First-principles data

compound & symmetry & system & theory & remark & result \\
\hline
attack by H$_{2}$O$_{2}$, with retention of its O–O bond, that ruptures the Y–O bond of an Y(OH)$_{2}$(H$_{2}$O)-OY(OH)$_{2}$(H$_{2}$O) cluster representing Y$_{2}$O$_{3}$ in aqueous medium & - & 3 addl. explicit H2O, 1 M etchant, alt. path (not lowest found), ligand association at the metal first & PBE0-D3(BJ)/SMD//B3LYP-D4 & this method missed its lab check; the metal has fewer neighbors than in many solids, so may react far more easily than its film; the metal may hold too few waters; ωB97M-V's barriers on metals are below measured ones; forms with a further bridge, which can be much lower, were left out & largest free energy barrier at 25 °C measured from the reactants or any preceding minimum 41.2 kJ mol⁻¹ \\
reaction CoCp(CO)2* → CoCp(CO)* + CO* on Si-terminated CoSi2(111) precovered with 16.1 Si per nm² & - & in-plane cell area 1.49 nm² & harmonic transition-state theory on r2SCAN+rVV10//rev-vdW-DF2 & the same calculation in rev-vdW-DF2 missed its lab check on clean surfaces' barriers; may be too fast, as any rise to the separated fragments isn't counted & log₁₀ of the forward rate constant k$_{f}$ (s⁻¹) at 200 °C 3.5; log₁₀ of the forward rate constant k$_{f}$ (s⁻¹) at 300 °C 5.3; log₁₀ of the forward rate constant k$_{f}$ (s⁻¹) at 400 °C 6.5; log10 of the reactive sticking coefficient at 300 °C -3.5 \\
Pca2_1 Hf$_{0.5}$Zr$_{0.5}$O$_{2}$ (011) slab in vacuum (8 cation layers) & - & alternating hafnium and zirconium planes, polar along c, oxygen atoms added in peroxide form, 3 for every 37 Å² of each face & r2SCAN+rVV10 & not checked against measurements & ⟨d$_{bond}$⟩ in cation layer 7 from the P+ face 2.128 Å; ⟨d$_{bond}$⟩ in cation layer 8 from the P+ face 2.155 Å \\
gas-phase dissociative ionization e⁻ + Si(GeH3)(NMe2)3 → Si(NMe2)3 + GeH3⁺ + 2 e⁻ & - & - & r2SCAN-D4//ωB97X-D3(BJ) & not checked against measurements & 0 K thermochemical threshold energy 11.12 eV \\
non-crystalline In–Ga–Zn oxide with [In]:[Ga]:[Zn] = 3:1:1 & - & O atom (neighbours In at 2.08 Å (which has 5 O), In at 2.22 Å (6 O), In at 2.44 Å (5 O), In at 2.52 Å (5 O); 3.9 Å from the defect) at an O vacancy holding two H (charge 0; as two H on metals; the missing O was bonded to 3 In and 1 Zn; nearest metals In at 2.1 Å, In at 2.1 Å, Zn at 2.3 Å, In at 2.5 Å and Zn at 2.9 Å) & LAK on r2SCAN geometries & such values missed their lab check; a learned potential made the glass & ¹⁷O C_Q -3.20 MHz; asymmetry parameter of the nuclear quadrupole interaction 0.48 \\
amorphous InGaZnO4 with 6.9 OH per nm² & - & C atom (in C8H23N2Si; bonded to 2 H, N and C; one of 4 alike) of reacted SiH2(NEt2)2 (turned into C8H23N2Si (with H from the slab, on Ga and O)), coverage 0.43 per nm² & HSE06 ΔSCF on r2SCAN+rVV10 geometries & its lab check passed, but had no case like this; one small patch, and a learned potential made the glass; the surface is metastable, as it has a lower form; other products may be lower & C 1s core-level binding energy (CLBE, from the surface's pre-adsorption vacuum level, aligned to one measured peak) 290.83 eV \\
monoclinic HfO2 & P21/c & In on Hf's site next to interstitial Cu, charge +1, spin 1/2, about C1 symmetry, nucleus: Hf with 7 O at 2.04 to 2.25 Å, 3.78 Å from the atom with the most spin & PBEsol on HSE06 geometries & - & atomic spin population (Voronoi partitioning) 0.004 electrons \\
inward diffusion of F at the Al-terminated γ-TiAl(110) surface & - & indices of the four-atom cell, the most weakly bound atom of an adsorbed layer of 4.4 F atoms/nm² (3 per cell), with the others left on the surface, from its most stable site up to 2.15 Å deep to that 2.15 to 5 Å deep & RPBE on rescaled rev-vdW-DF2 geometries & not checked against measurements; not the effective barrier, as the route passes a lower minimum that would trap the atom & E$_{TS}$ − E$_{IS}$ without zero-point energy 0.52 eV \\